Computed values

When Tl3Y2SbS6 (space group C2/m) is calculated with r2SCAN+rVV10, the hole eff. mass (7° from c) is 0.41 m0, the hole effective mass at 7° from the a* axis is 0.65 m0 and the hole effective mass along b is 0.66 m0.

We ran r²SCAN on Nd(IO₃)₃ (space group No. 14) and found that its energy offset between the first and second valence bands is 0.00 eV.

When C₆H₁₀O₆ (space group No. 5) is calculated with r2SCAN+rVV10, the theoretical direct gap Eg^dir is 4.73 eV.

We ran r2SCAN+rVV10 on Mn₂SnS₆ (space group No. 12) and found that its modulus of rigidity is 23.6 GPa, its modulus of elasticity is 58.6 GPa, its Poisson's ratio σ is 0.24, its crystallographic density Dx is 3.89 g/cc, its incompressibility K is 26.8 GPa and its AU is 6.5.

We ran r2SCAN+U on CsRb₂CrO₄ (space group No. 121) and found that its Nv at 300 K is 7.5e+20 cm^-3, its energy separation to the next valence band of the same spin is 2.19 eV and its energy separation between the spin-up and spin-down valence-band maxima is 2.36 eV.

When Sc₄Pt₅Cu (space group No. 123) is calculated with r²SCAN, the 450 nm reflectance is 38 %, the 550 nm reflectance is 44 %, the 633 nm reflectance is 49 % and the 650 nm reflectance is 51 %.

We ran r²SCAN on CaCoSi₂ (space group No. 63) and found that its shortest Co–Si distance is 2.31 Å and its shortest Ca–Co distance is 2.89 Å.

We ran r²SCAN on Ir₂CuSi (space group No. 225) and found that its Bader volume averaged over Ir sites is 16.7 Å³, its Bader volume averaged over Cu sites is 8.9 Å³ and its Bader volume averaged over Si sites is 8.5 Å³.

We ran r²SCAN on PdPt₆B₃ (space group No. 1) and found that its orbital-resolved DOS at EF for Pd 4d (eV⁻¹ per Pd atom) is 0.42, its orbital-resolved DOS at EF for Pt 5d (eV⁻¹ per Pt atom) is 0.33 and its orbital-resolved DOS at EF for B 2p (eV⁻¹ per B atom) is 0.20.

We ran r2SCAN+rVV10 on Na3LaNp2Se6 (space group C2/m) and found that its hole mass along the a-axis is 0.85 m0, its hole effective mass along b is 0.87 m0 and its effective hole mass along the ab-plane normal is 11 m0.

When FeB-type YPt is calculated with r²SCAN, the 450 nm reflectance is 48 %, the 550 nm reflectance is 42 %, the 633 nm reflectance is 42 % and the 650 nm reflectance is 43 %.

When ScPd₅B (space group No. 123) is calculated with r²SCAN, the wavelength at the reflectance minimum is 610 nm and the reflectivity at the dip is 47 %.

We ran r²SCAN on CaMgSi (space group No. 62) and found that its zz component of the Ca electric-field-gradient tensor in its principal axis system is 1.24 ×10²¹ V/m², its EFG asymmetry parameter η at the Ca site is 0.26, its abs(CQ) for Ca is 1.23 MHz, its highest nuclear quadrupole resonance frequency of calcium is 0.261 MHz, its zz component of the Mg electric-field-gradient tensor in its principal axis system is 0.51 ×10²¹ V/m² and its EFG asymmetry parameter η at the Mg site is 0.35.

When Ga₂SbS₄ (space group No. 126) is calculated with HSE, the theoretical direct gap Eg^dir is 3.16 eV, the theoretical band gap with SOC is 2.80 eV and the theoretical minimum vertical band gap in the presence of SOC is 3.05 eV.

We ran r2SCAN+U+rVV10 on Rb₃MnIn₃Br₈ (space group No. 166) and found that its average net Bader charge per Rb atom is 0.84 e, its average net Bader charge per Mn atom is 1.37 e, its average net Bader charge per In atom is 0.73 e and its average net Bader charge per Br atom is -0.76 e.

We ran r²SCAN on Zn₇Al₂ (space group No. 162) and found that its zinc 3d occupation number per atom is 10, its barycentre of the filled part of the Zn 3d band referenced to the Fermi energy is -7.90 eV, its aluminum 3p occupation number per atom is 3.0 and its barycentre of the filled part of the Al 3p band referenced to the Fermi energy is -4.49 eV.

When HfRh₅In₄ (space group No. 123) is calculated with r²SCAN, the worst-axis resistivity scaling figure of merit ρ0 × λ is 44.3 ×10⁻¹⁶ Ω m².

We ran r2SCAN+U shifted to the HSE06 gap on Mg3Ni3MnO8 (space group R-3m) and found that its photon energy at which the direct absorption coefficient reaches 1 μm⁻¹ is 4.21 eV, its theoretical offset of the absorption onset above the band gap is 0.38 eV, its photon energy at which the direct absorption coefficient reaches 10 μm⁻¹ is 4.39 eV, its linear absorption coefficient (direct transitions, 589 nm) is 0.00 per μm and its ideal solar cell efficiency for a 0.5 μm thick absorber with direct absorption only is 0.0 %.

We ran r2SCAN+U on Fe11Ti5O24 (space group P1) and found that its electron mass 5° off the [01−1] direction is 18 m0 and its conduction-band effective mass 20° off the bc-plane normal is 40 m0.

We ran r2SCAN+rVV10 on Cs₅IBr₄ (space group No. 71) and found that its cesium 5p occupation number per atom is 6.0, its normalized first moment of the occupied Cs 5p projected density of states about the VBM is -6.72 eV, its iodine 5p occupation number per atom is 5.8, its normalized first moment of the occupied I 5p projected density of states about the VBM is -0.31 eV, its bromine 4p occupation number per atom is 5.8 and its normalized first moment of the occupied Br 4p projected density of states about the VBM is -0.71 eV.

When Ba₃Mg₂₀In₁₄ (space group No. 221) is calculated with r²SCAN, the E_f is -0.28 eV per atom.

When HfMn₂ (space group No. 194) is calculated with r²SCAN, the modulus of rigidity is 90.8 GPa, the modulus of elasticity is 205 GPa, the Poisson's ratio σ is 0.13, the crystallographic density Dx is 10.1 g/cc, the incompressibility K is 92.9 GPa and the AU is 0.01.

We ran r²SCAN on Rh₃Bi₂S₂ (space group No. 166) and found that its net magnetic moment μ is 0.00 μB/atom.

We ran r2SCAN+U on RbNiRu₂O₈ (space group No. 12) and found that its E_f is -1.16 eV per atom.